Calculated properties

orthorhombic NaAlSnP₂ in Pnma; HSE06 hybrid DFT; calculated band gap 1.21 eV
triclinic BaPd₂Pt₆HgSi₈ in P1, point defect Heᵢ; GGA-PBEsol (remark: with one Ba atom pushed out of its site); binding energy of one added He atom -0.17 eV; volume that one added He atom takes up 0.7 Å³
Mo2Sb2O11 in P-1; r2SCAN meta-GGA; density 5.64 g/cm³; energy above competing phases 26 meV/atom; cohesive energy 4.91 eV/atom
AcGaO3 in Pm-3m; r2SCAN meta-GGA; bulk modulus 191 GPa
hexagonal CaIr in P6₃/mmc; r2SCAN meta-GGA; bulk modulus 85 GPa
tetragonal MgHg₄S₅ in I4̄m2; r2SCAN+rVV10; bulk modulus 62 GPa
triclinic Sc₁₀C₃O₈ in P1̄; r2SCAN meta-GGA; net moment 0.00 μB/atom
tetragonal Mg₃In₂Sn₃As₈ in P4̄2m; r2SCAN+rVV10; density 4.73 g/cm³; energy above competing phases 25 meV/atom; cohesive energy 3.22 eV/atom